Computed values

1. fluorinated m-HfO2(-111) with 18.3 F/nm², ligand transfer F* + Al(CH3)3 → CH3* + AlF(CH3)2, which hands CH3 to a top Hf atom (originally bonded to 5 F and 3 O; already with 1 CH3 in place of as many F), cell area 1.31 nm²: HSE06-D3(BJ)//r2SCAN+rVV10 (remark: not checked against measurements; a surface atom is also pulled from its site; the starting surface has a lower form; the surface is metastable, as it has a lower form) reaction energy (from the separated reactants to the adsorbed products, before desorption) -1.73 eV
2. Q³ α-cristobalite SiO2(101) surface (4.9 SiOH nm⁻²), band of the Si-O stretch of OH bonded to Al and Si (one mode per cell) at the reacting site before the step Al-O-H* + HfCl4 → Al-O-HfCl3* + HCl (earlier: AlMe3 monomer binds at O-H and loses Me as CH4, then H2O replaces the grafted group's Me with OH, releasing CH4 (twice)), simulation cell of 1.6 nm²: GGA-PBEsol (remark: not checked against measurements; less sure, as it couples to atoms that were held) infrared intensity (per cell, field normal to the surface) 13 km/mol